Computed values

Q: What does DFT (r2SCAN) give for an O atom (bonded to 1 In, 1 Ga and 2 Zn; 2.59 Å from the defect) at interstitial H (charge +1; as a hydroxyl; nearest metals Zn at 2.5 Å, Zn at 2.5 Å, Zn at 2.5 Å, In at 2.6 Å and Zn at 3.1 Å) in amorphous phase of In-Ga-Zn-O with 1:3:6 cation stoichiometry (remark: not checked against measurements; a learned potential made the glass; without the cell's charged background, about 0.2 eV higher per unit of positive charge; with the core hole its sign may differ)?
A: The initial-state chemical shift of the O 1s binding energy from its mean in the defect-free film is -0.05 eV and the initial-state O 1s core-level binding energy shift relative to the same atom in the defect-free structure is 0.14 eV.

Q: What does DFT (r2SCAN) give for an O atom (neighbours Ga at 1.80 Å (which has 4 O), Zn at 1.95 Å (4 O), In at 2.08 Å (3 O); 1.72 Å from the defect) at an O vacancy (charge 0; the missing O was bonded to 3 In and 1 Ga; nearest metals In at 2.2 Å, Ga at 2.2 Å, In at 2.4 Å, In at 2.8 Å and In at 3.0 Å) in low-density amorphous InGaZnO4 (5.53 g/cm³) (remark: not checked against measurements; a learned potential made the glass; with the core hole its sign may differ)?
A: The initial-state chemical shift of the O 1s binding energy from its mean in the defect-free film is 0.39 eV and the initial-state O 1s core-level binding energy shift relative to the same atom in the defect-free structure is 0.78 eV.

Q: What does DFT (r2SCAN) give for an O atom (bonded to 2 In and 2 Ga; 3.97 Å from the defect) at interstitial H (charge -1; as H on metal; nearest metals Ga at 1.7 Å, In at 2.3 Å, Ga at 2.5 Å, In at 2.8 Å and In at 3.1 Å) in amorphous In-Ga oxide (In:Ga = 1:5) (remark: not checked against measurements; a learned potential made the glass; usually not the lowest form at this charge; without the cell's charged background, about 0.2 eV higher per unit of positive charge; with the core hole its sign may differ)?
A: The initial-state chemical shift of the O 1s binding energy from its mean in the defect-free film is 0.20 eV and the initial-state O 1s core-level binding energy shift relative to the same atom in the defect-free structure is -0.10 eV.

Task: estimate the DFT (r2SCAN) result for an O atom (bonded to 1 In, 1 Ga and 1 Zn; 2.51 Å from the defect) at interstitial H (charge -1; as H on metal; nearest metals In at 1.8 Å, Ga at 1.9 Å, In at 2.8 Å, In at 3.0 Å and In at 3.2 Å) in amorphous phase of In-Ga-Zn-O with 3:1:1 cation stoichiometry (remark: not checked against measurements; a learned potential made the glass; usually not the lowest form at this charge; without the cell's charged background, about 0.2 eV higher per unit of positive charge; with the core hole its sign may differ).
Answer: initial-state chemical shift of the O 1s binding energy from its mean in the defect-free film -0.53 eV and initial-state O 1s core-level binding energy shift relative to the same atom in the defect-free structure -0.13 eV

Task: estimate the DFT (r2SCAN) result for an O atom (bonded to 3 In and 1 Ga; 3.89 Å from the defect) at an O vacancy holding one H (charge -1; as H on metal; the missing O was bonded to 3 In and 1 Ga; nearest metals Ga at 2.3 Å, In at 2.3 Å, In at 2.4 Å, In at 2.5 Å and Zn at 3.1 Å) in amorphous In-Ga-Zn oxide (In:Ga:Zn = 1:2:1) (remark: not checked against measurements; a learned potential made the glass; it may ionize in a larger cell; metals trap two of the electrons, and in HSE06 such forms are almost never as stable as charge +1; includes a lasting rearrangement of the glass; without the cell's charged background, about 0.2 eV higher per unit of positive charge; with the core hole its sign may differ).
Answer: initial-state chemical shift of the O 1s binding energy from its mean in the defect-free film -0.17 eV and initial-state O 1s core-level binding energy shift relative to the same atom in the defect-free structure -0.02 eV

Task: estimate the DFT (r2SCAN) result for an O atom (bonded to 3 In and 1 Ga; 2.74 Å from the defect) at interstitial H (charge -1; as H on metal; nearest metals In at 1.8 Å, In at 2.2 Å, In at 2.5 Å, In at 3.0 Å and In at 3.2 Å) in non-crystalline In-Ga oxide of metal composition In:Ga = 2:1 (remark: not checked against measurements; a learned potential made the glass; usually not the lowest form at this charge; includes a lasting rearrangement of the glass; without the cell's charged background, about 0.2 eV higher per unit of positive charge; with the core hole its sign may differ).
Answer: initial-state chemical shift of the O 1s binding energy from its mean in the defect-free film -0.04 eV and initial-state O 1s core-level binding energy shift relative to the same atom in the defect-free structure -0.02 eV

Q: What does DFT (r2SCAN) give for an O atom (bonded to 4 In; 2.51 Å from the defect) at interstitial H (charge +1; as a hydroxyl; nearest metals Zn at 2.3 Å, In at 2.6 Å, In at 2.7 Å, In at 2.9 Å and In at 2.9 Å) in amorphous In-Ga-Zn oxide (In:Ga:Zn = 2:1:1) (remark: not checked against measurements; a learned potential made the glass; without the cell's charged background, about 0.2 eV higher per unit of positive charge; with the core hole its sign may differ)?
A: The initial-state chemical shift of the O 1s binding energy from its mean in the defect-free film is -0.02 eV and the initial-state O 1s core-level binding energy shift relative to the same atom in the defect-free structure is 0.12 eV.

Q: What does DFT (r2SCAN) give for an O atom (bonded to 1 In and 2 Ga; 2.62 Å from the defect) at an O vacancy holding one H (charge -1; as H on metal; the missing O was bonded to 2 In and 2 Ga; nearest metals In at 1.5 Å, Zn at 1.7 Å, In at 2.3 Å, Ga at 2.8 Å and Ga at 3.7 Å) in amorphous In-Ga-Zn oxide (In:Ga:Zn = 4:2:3) (remark: not checked against measurements; a learned potential made the glass; metals trap two of the electrons, and in HSE06 such forms are almost never as stable as charge +1; without the cell's charged background, about 0.2 eV higher per unit of positive charge; with the core hole its sign may differ)?
A: The initial-state chemical shift of the O 1s binding energy from its mean in the defect-free film is 0.16 eV and the initial-state O 1s core-level binding energy shift relative to the same atom in the defect-free structure is 0.06 eV.

Task: estimate the DFT (r2SCAN) result for an O atom (bonded to 1 Ga and 3 Zn; 3.67 Å from the defect) at an O vacancy (charge +2; the missing O was bonded to 4 Zn; nearest metals Zn at 2.4 Å, Zn at 2.5 Å, Zn at 2.5 Å, Zn at 2.7 Å and Zn at 3.6 Å) in non-crystalline Ga-Zn oxide of metal composition Ga:Zn = 1:5 (remark: not checked against measurements; a learned potential made the glass; without the cell's charged background, about 0.2 eV higher per unit of positive charge; with the core hole its sign may differ).
Answer: initial-state chemical shift of the O 1s binding energy from its mean in the defect-free film 0.42 eV and initial-state O 1s core-level binding energy shift relative to the same atom in the defect-free structure -0.05 eV

Task: estimate the DFT (r2SCAN) result for an O atom (bonded to 2 In and 2 Ga; 3.29 Å from the defect) at an O vacancy holding one H (charge -1; as H on metal; the missing O was bonded to 3 In and 1 Ga; nearest metals Ga at 1.7 Å, In at 1.8 Å, In at 2.5 Å, Ga at 3.6 Å and Ga at 3.7 Å) in amorphous In-Ga oxide (In:Ga = 1:1) (remark: not checked against measurements; a learned potential made the glass; metals trap two of the electrons, and in HSE06 such forms are almost never as stable as charge +1; without the cell's charged background, about 0.2 eV higher per unit of positive charge; with the core hole its sign may differ).
Answer: initial-state chemical shift of the O 1s binding energy from its mean in the defect-free film 0.47 eV and initial-state O 1s core-level binding energy shift relative to the same atom in the defect-free structure 0.05 eV

Q: What does DFT (r2SCAN) give for an O atom (bonded to 3 In and 1 Zn; 3.43 Å from the defect) at an O vacancy (charge +2; the missing O was bonded to 3 In and 2 Zn; nearest metals In at 2.0 Å, In at 2.4 Å, Zn at 2.5 Å, Zn at 2.7 Å and In at 2.7 Å) in non-crystalline In-Zn oxide of metal composition In:Zn = 1:1 (remark: not checked against measurements; a learned potential made the glass; without the cell's charged background, about 0.2 eV higher per unit of positive charge; with the core hole its sign may differ)?
A: The initial-state chemical shift of the O 1s binding energy from its mean in the defect-free film is 0.36 eV and the initial-state O 1s core-level binding energy shift relative to the same atom in the defect-free structure is -0.13 eV.

Task: estimate the DFT (r2SCAN) result for an O atom (bonded to 2 In, 1 Ga and 1 Zn; 2.88 Å from the defect) at interstitial H (charge -1; as a hydroxyl; nearest metals Zn at 2.3 Å, Zn at 2.3 Å, Ga at 2.5 Å, Ga at 2.8 Å and In at 3.0 Å) in amorphous phase of In-Ga-Zn-O with 1:1:2 cation stoichiometry (remark: not checked against measurements; a learned potential made the glass; metals trap two of the electrons, and in HSE06 such forms are almost never as stable as charge +1; without the cell's charged background, about 0.2 eV higher per unit of positive charge; with the core hole its sign may differ).
Answer: initial-state chemical shift of the O 1s binding energy from its mean in the defect-free film 0.00 eV and initial-state O 1s core-level binding energy shift relative to the same atom in the defect-free structure -0.54 eV

Task: estimate the DFT (r2SCAN) result for an O atom (bonded to 2 In, 1 Ga and 1 Zn; 3.94 Å from the defect) at interstitial H (charge -1; as H on metal; nearest metals In at 1.8 Å, In at 1.9 Å, Ga at 3.1 Å, Ga at 3.3 Å and In at 3.3 Å) in amorphous In-Ga-Zn oxide (In:Ga:Zn = 10:1:1) (remark: not checked against measurements; a learned potential made the glass; usually not the lowest form at this charge; includes a lasting rearrangement of the glass; without the cell's charged background, about 0.2 eV higher per unit of positive charge; with the core hole its sign may differ).
Answer: initial-state chemical shift of the O 1s binding energy from its mean in the defect-free film -0.25 eV and initial-state O 1s core-level binding energy shift relative to the same atom in the defect-free structure 0.04 eV

Q: What does DFT (r2SCAN) give for an O atom (bonded to 1 Ga and 2 Zn; 3.71 Å from the defect) at interstitial H (charge +1; as a hydroxyl; nearest metals Ga at 2.5 Å, In at 2.6 Å, Zn at 2.7 Å, Ga at 2.9 Å and Ga at 3.3 Å) in amorphous In-Ga-Zn oxide (In:Ga:Zn = 1:3:2) (remark: not checked against measurements; a learned potential made the glass; without the cell's charged background, about 0.2 eV higher per unit of positive charge; with the core hole its sign may differ)?
A: The initial-state chemical shift of the O 1s binding energy from its mean in the defect-free film is -0.34 eV and the initial-state O 1s core-level binding energy shift relative to the same atom in the defect-free structure is 0.24 eV.